According to PBEsol, In5Al2PAs6 [Imm2] ((001)-plane biaxial strain: -1%) has an elastic strain energy of 1.425 meV atom⁻¹ and a mean in-plane stress (negative in compression) of -0.865 GPa.